Calculated properties

monoclinic zirconium(IV) oxide, chlorine replacing oxygen complexed with hydrogen at an interstitial site, charge +1, spin 1/2, on the O site with 3 Zr at a mean 2.09 Å, about C1 symmetry, nucleus: Cl with 3 Zr at 2.44 to 2.64 Å and 4 O at 2.65 to 2.81 Å, part of the defect, 2.44 Å from the atom with the most spin by DD-PBE0 on HSE06 geometries (remark: this charge is never the stable one; the isotropic part lacks core polarization) → isotropic hyperfine parameter A_iso of chlorine-35 -2.78 MHz, anisotropic HFCC b for ³⁵Cl (A∥ = a_iso + 2b) 0.90 MHz
amorphous InGaO_x (In/Ga = 3/1), O atom (bonded to 3 In and 1 Ga; 2.92 Å from the defect) at an O vacancy (charge 0; the missing O was bonded to 3 In and 1 Ga; nearest metals Ga at 1.6 Å, In at 2.0 Å, In at 2.3 Å, In at 2.7 Å and Ga at 3.4 Å) by HSE06 on r²SCAN geometries (remark: such values missed their lab check; a learned potential made the glass; it may ionize in a larger cell) → ¹⁷O QCC (C_Q) 1.67 MHz
amorphous In-Ga-Zn oxide (In:Ga:Zn = 5:1:6), Zn atom (bonded to 3 O; to 4 O without the defect; 2.08 Å from the defect) at an O vacancy (charge 0; the missing O was bonded to 1 In and 3 Zn; nearest metals In at 1.8 Å, Zn at 1.9 Å, Zn at 2.1 Å, Zn at 2.7 Å and Zn at 3.7 Å) by HSE06 on r²SCAN geometries (remark: such values missed their lab check; a learned potential made the glass) → C_Q(⁶⁷Zn) 27.9 MHz
molybdenum (Mo) (space group Im-3m), random substitution of molybdenum by niobium, 12.0 for every 100 atomic sites of the perfect crystal by GGA-PBEsol → density of states at the Fermi level 0.52 states/(eV atom)
hexagonal ZnO (P63mc) with Ce substituting for 2.78% of the Zn atoms (1.2×10²¹ cm⁻³), neutral dopants repeated periodically, r2SCAN lattice constants of the undoped host, site symmetry m (C_s), SOC neglected by HSE06 on r²SCAN geometries (remark: not checked against measurements) → calculated energy gap of the pure host crystal 2.514 eV
Si(111), with one OH on each top Si atom, band of the rock of CH3 bonded to Si (the highest in wavenumber of 3 such; 3 modes per cell) at the reacting site after the step O-H* + SiMe3(NMe2) → O-SiMe3* + HNMe2, 1.2 nm² cell by GGA-PBEsol (remark: not checked against measurements; an idealized termination; the product may have lower forms; rough, from few k-points) → absolute IR intensity A per cell (E ∥ surface, both directions summed) 270 km/mol
gaseous Cu(PMe3), name: (trimethylphosphine)copper by binary-encounter-Bethe (BEB) theory on G0W0 levels//ωB97X-D3(BJ) (remark: not checked against measurements) → total electron impact ionisation cross-section at 8 eV 1.37 Å², total electron impact ionisation cross-section at 10 eV 2.33 Å², total electron impact ionisation cross-section at 12 eV 3.27 Å², total electron impact ionisation cross-section at 15 eV 4.91 Å², total electron impact ionisation cross-section at 20 eV 8.51 Å², total electron impact ionisation cross-section at 30 eV 13.5 Å²
rutile GeO2 (space group P42/mnm), Sc on Ge's site, net spin 1 μB at charge 0 and 0 μB at charge -1 by HSE → mass-weighted lattice relaxation ΔQ between the 0 and -1 charge states 2.07 amu^½ Å, peak atomic displacement for the 0/-1 charge-state pair 0.15 Å
La-substituted polar orthorhombic Hf0.25Zr0.75O2 with La on 12.5% of cation sites and 3.12% of the O sites vacant to compensate it, zero external stress, single Zr21Hf7La4O62 SQS cell, concerted ferroelectric switching by O migration across the cation layers via Pbcm by r²SCAN (remark: not checked against measurements; the polar phase is strongly distorted; includes an atom's hop to another site) → energy barrier for polarization reversal 180.3 meV per formula unit, energy difference between the reversed and initial states at fixed dopant positions 28.0 meV per formula unit, spontaneous polarization P_s (half the switched charge along c) 75.4 μC/cm2
amorphous In2O3 (a-In2O3), metal atom (of those within 4 Å) whose 1s level changes most at interstitial H (charge +1) by LAK ΔSCF on r²SCAN geometries (remark: not checked against measurements; a learned potential made the glass; without the cell's charged background, about 0.2 eV higher per unit of positive charge; some sites aren't minima in HSE06; some sites include a lasting rearrangement of the glass) → avg. ΔBE(In 3d) (29 In sites, vs. mean In BE of the defect-free film) 0.28 eV, In 3d BE shift vs. the defect-free film's In mean (lowest of 29 In sites) -0.15 eV, ΔBE(In 3d) relative to the In mean in the defect-free film (max of 29 In sites) 0.86 eV, avg. ΔBE(In 3d) (13 sites bonded to 5 O, vs. mean In BE of the defect-free film) 0.29 eV, avg. ΔBE(In 3d) (14 sites bonded to 6 O, vs. mean In BE of the defect-free film) 0.21 eV
monolayer GaSe-type InS on a polar monolayer of α-In2Se3-type In2S3, 1×1 on 1×1 cells, the polar layer strained to fit, the polar layer's dipole away from GaSe-type InS, which lies on its sixfold side by rev-vdW-DF2 (remark: not checked against measurements) → calculated band-gap energy 0.56 eV
α-cristobalite SiO2(101) with 4.9 NH2 per nm², band of the antisymmetric N-H stretch of NH2 bonded to Si (2 modes per cell) at the reacting site after the step N-H* + HfCl4 → N-HfCl3* + HCl, 1.6 nm² cell by rev-vdW-DF2 (remark: not checked against measurements; one of several forms of this termination; the product may have lower forms) → integrated IR absorption intensity per cell, polarised along the surface normal 4.6 km/mol
(Al,Mo)-codoped HfO2 in the non-polar Pbcn phase, with Al on 12.5% and Mo on 6.25% of cation sites, zero stress, one Hf26Al4Mo2O64 special quasirandom structure (SQS) by GGA-PBEsol (remark: not checked against measurements) → minimum pseudocubic lattice parameter 4.840 Å, second-longest pseudocubic lattice parameter 5.126 Å, long-axis lattice parameter of the pseudocubic cell 5.658 Å
bare AlN(10-10), gain peak (mostly the antisymmetric C-H stretch of CH3 bonded to N; the highest in wavenumber of 4 such) in the infrared difference spectrum (after less before, reacting groups only, field normal to the surface, 20 cm-1 line width) of the step Hf(NMe2)4 → Hf(NMe2)3* + NMe2*, 0.9 nm² cell by r²SCAN+rVV10 (remark: not checked against measurements; the product may have lower forms) → infrared intensity per cell of a single line as high as the gain peak 7.4 km/mol
Ir(111)-supported Mn3 cluster, most stable structure located, not reacted with the substrate by RPBE (remark: the same calculation in r2SCAN+rVV10 missed its lab check) → E_b/n relative to isolated adatoms (positive = attractive) 0.05 eV, ΔE for detaching one adatom to infinite separation on the surface 0.17 eV, E_b/n relative to isolated gas-phase atoms (positive = bound) 3.34 eV
cubic Y2O3 (space group Ia-3), Ge on Y's site, on the Y site with 6 O neighbours at a mean 2.28 Å, net spin 1 μB at charge -2 and 0 μB at charge -3 by HSE → mass-weighted lattice relaxation ΔQ between the -2 and -3 charge states 2.13 amu^½ Å, peak atomic displacement for the -2/-3 charge-state pair 0.12 Å